tetragonal Ag1 Ti2 (I4/mmm) was studied in r²SCAN, where its volume equals 17.1 Å³ per atom. Within r²SCAN, rhombohedral Mn5 Te6 (R-3) (remark: doubtful: it relaxed to a cell whose proportions differ from the given one's by over 8%) is found to have a volume of 26.2 Å³ per atom. LaFeSn3 (I4mm) was studied in GGA-PBEsol, where its volume equals 23.3 Å³ per atom. Within GFN1-xTB (tight binding), monoclinic S1 Se2 Ti1 (P2_1/m) is found to have a volume of 17.6 Å³ per atom. Within GGA-PBEsol, Sc2V2As3PO16 (Cm) is found to have a volume of 11.9 Å³ per atom. tetragonal Ca1 Mg1 O8 W2 (I-4) was studied in SOGGA, where its volume equals 11.7 Å³ per atom. Within GGA-PBEsol, tetragonal Ni1 Pt4 (I4/m) is found to have a volume of 14.2 Å³ per atom. MgZnAg4Si2S8 (Amm2) was studied in HSE, where its volume equals 21.4 Å³ per atom. monoclinic Ir3 S2 Te4 (C2/m) was studied in GGA-PBEsol, where its volume equals 21.0 Å³ per atom. Within r²SCAN, triclinic Al1 C4 Ta2 Zr1 (P1) is found to have a volume of 11.3 Å³ per atom. triclinic Hf1 N4 Nb1 V1 Zr1 (P1) was studied in HSE, where its volume equals 10.9 Å³ per atom. Within SevenNet-0 (machine-learned potential), hexagonal Al1 Ni3 U2 (P6_3/mmc) is found to have a volume of 15.3 Å³ per atom. orthorhombic Al1 Ga1 Ir1 Pt1 Zr2 (Amm2) was studied in r²SCAN, where its volume equals 17.2 Å³ per atom. Within r2SCAN+D3(BJ), Na2TlPO4 (I-42m) is found to have a volume of 14.2 Å³ per atom. tetragonal Co1 Mo2 Ru5 (P4/mmm) was studied in SevenNet-0 (machine-learned potential), where its volume equals 14.0 Å³ per atom. rhombohedral Al5 Zn3 (R-3m) was studied in WC, where its volume equals 15.6 Å³ per atom.